{"formula": "tetragonal Ca2CuInS4 (calcium copper indium sulfide)", "sg": "I-42m", "xc": "DFT-LDA", "remark": "doubtful: it includes the strain energy of another functional's geometry", "formation energy [eV per atom]": -1.22}
{"formula": "orthorhombic Rh-In-Sn compound Rh2InSn3", "sg": "Fmm2", "xc": "PET-OMat-S (machine-learned potential)", "formation energy [eV per atom]": -0.39}
{"formula": "cubic Lu3SnC (lutetium tin carbide)", "sg": "Pm-3m", "xc": "HSE06 hybrid DFT", "remark": "doubtful: it includes the strain energy of another functional's geometry", "formation energy [eV per atom]": -0.75}
{"formula": "Pb2As2STe4", "sg": "R3m", "xc": "r2SCAN+rVV10", "formation energy [eV per atom]": -0.19}
{"formula": "WIrTiAl", "sg": "F-43m", "xc": "MS2", "formation energy [eV per atom]": -0.23}
{"formula": "Ba3Ti2SnO9", "sg": "P-3m1", "xc": "HSE06 hybrid DFT", "remark": "doubtful: it includes the strain energy of another functional's geometry", "formation energy [eV per atom]": -2.95}
{"formula": "PdAuAgIn", "sg": "I-4m2", "xc": "TM", "formation energy [eV per atom]": -0.30}
{"formula": "RuCu2Al3", "sg": "P4/mmm", "xc": "PET-OMat-S (machine-learned potential)", "formation energy [eV per atom]": -0.42}